Task: estimate the r2SCAN+rVV10 result for ZrTeS (P3m1) (remark: without scattering by electrons).
Answer: κph,a (300 K, r2SCAN BTE) 12.15 W/m-K, κL along b at 300 K (r2SCAN, phonon BTE) 12.15 W/m-K, c-axis lattice thermal conductivity at 300 K from the Boltzmann transport equation with r2SCAN 1.91 W/m-K, mean κ_lat at 300 K with no phonon–isotope scattering (r2SCAN phonon BTE) 8.95 W/m-K and vdW-corrected r2SCAN phonon thermal conductivity κph in the direction of best heat conduction at 300 K 12.2 W/m-K

Task: estimate the r²SCAN result for olivine-type Ca2GeO4.
Answer: κph,a (300 K, r2SCAN BTE) 5.13 W/m-K, κL along b at 300 K (r2SCAN, phonon BTE) 7.95 W/m-K, c-axis lattice thermal conductivity at 300 K from the Boltzmann transport equation with r2SCAN 8.07 W/m-K, phonon mean free path at which the normalized cumulative κL reaches 0.5 (BTE with r2SCAN, T = 300 K) 48.3 nm, mean κ_lat at 300 K with no phonon–isotope scattering (r2SCAN phonon BTE) 7.18 W/m-K and r2SCAN BTE 4ph share of heat-carrying phonon scattering at T = 300 K 3.2 %
Experiment gives Ca2GeO4 (cunyite, Pnma) a thermal conductivity of 0.03 W/(cm K) (298 K, Cr4+-doped laser crystal).

Q: What does r2SCAN+rVV10 give for 1T-SnSeS?
A: The κph,a (300 K, r2SCAN BTE) is 11.95 W/m-K, the κL along b at 300 K (r2SCAN, phonon BTE) is 11.95 W/m-K, the c-axis lattice thermal conductivity at 300 K from the Boltzmann transport equation with r2SCAN is 1.87 W/m-K, the phonon mean free path at which the normalized cumulative κL reaches 0.5 (BTE with r2SCAN, T = 300 K) is 54.4 nm, the mean κ_lat at 300 K with no phonon–isotope scattering (r2SCAN phonon BTE) is 8.73 W/m-K and the r2SCAN BTE 4ph share of heat-carrying phonon scattering at T = 300 K is 5.0 %.

Q: What does r2SCAN+rVV10 give for Bi3SbTe6 (R-3m)?
A: The κph,a (300 K, r2SCAN BTE) is 1.57 W/m-K, the κL along b at 300 K (r2SCAN, phonon BTE) is 1.57 W/m-K, the c-axis lattice thermal conductivity at 300 K from the Boltzmann transport equation with r2SCAN is 0.59 W/m-K, the phonon mean free path at which the normalized cumulative κL reaches 0.5 (BTE with r2SCAN, T = 300 K) is 32.3 nm, the mean κ_lat at 300 K with no phonon–isotope scattering (r2SCAN phonon BTE) is 1.25 W/m-K and the r2SCAN BTE 4ph share of heat-carrying phonon scattering at T = 300 K is 6.5 %.
In the lab, Bi1.5Sb0.5Te3 (alloy, R-3m) shows a thermal conductivity of 0.79 W/(m K) (single crystal, in the basal plane, 298 K, lattice part, p-type).

Q: What does r2SCAN+rVV10 give for Zn2GeTe4 (I-42m)?
A: The κph,a (300 K, r2SCAN BTE) is 3.94 W/m-K, the κL along b at 300 K (r2SCAN, phonon BTE) is 3.94 W/m-K, the c-axis lattice thermal conductivity at 300 K from the Boltzmann transport equation with r2SCAN is 5.58 W/m-K, the phonon mean free path at which the normalized cumulative κL reaches 0.5 (BTE with r2SCAN, T = 300 K) is 82.8 nm, the mean κ_lat at 300 K with no phonon–isotope scattering (r2SCAN phonon BTE) is 4.58 W/m-K and the r2SCAN BTE 4ph share of heat-carrying phonon scattering at T = 300 K is 9.0 %.

Task: estimate the r²SCAN result for AgGa5S8 (P-42m).
Answer: κph,a (300 K, r2SCAN BTE) 5.30 W/m-K, κL along b at 300 K (r2SCAN, phonon BTE) 5.30 W/m-K, c-axis lattice thermal conductivity at 300 K from the Boltzmann transport equation with r2SCAN 1.36 W/m-K, phonon mean free path at which the normalized cumulative κL reaches 0.5 (BTE with r2SCAN, T = 300 K) 30.3 nm, mean κ_lat at 300 K with no phonon–isotope scattering (r2SCAN phonon BTE) 4.04 W/m-K and r2SCAN BTE 4ph share of heat-carrying phonon scattering at T = 300 K 14.3 %

Q: What does r²SCAN give for Ga4CdSb4S (R3m)?
A: The κph,a (300 K, r2SCAN BTE) is 13.78 W/m-K, the κL along b at 300 K (r2SCAN, phonon BTE) is 13.78 W/m-K, the c-axis lattice thermal conductivity at 300 K from the Boltzmann transport equation with r2SCAN is 9.08 W/m-K, the phonon mean free path at which the normalized cumulative κL reaches 0.5 (BTE with r2SCAN, T = 300 K) is 157.1 nm, the mean κ_lat at 300 K with no phonon–isotope scattering (r2SCAN phonon BTE) is 12.42 W/m-K and the r2SCAN BTE 4ph share of heat-carrying phonon scattering at T = 300 K is 15.7 %.

Q: What does r2SCAN+rVV10 give for AsSe2 (P21)?
A: The κph,a (300 K, r2SCAN BTE) is 1.10 W/m-K, the κL along b at 300 K (r2SCAN, phonon BTE) is 0.73 W/m-K, the c-axis lattice thermal conductivity at 300 K from the Boltzmann transport equation with r2SCAN is 1.22 W/m-K, the phonon mean free path at which the normalized cumulative κL reaches 0.5 (BTE with r2SCAN, T = 300 K) is 24.0 nm, the mean κ_lat at 300 K with no phonon–isotope scattering (r2SCAN phonon BTE) is 1.06 W/m-K and the r2SCAN BTE 4ph share of heat-carrying phonon scattering at T = 300 K is 6.9 %.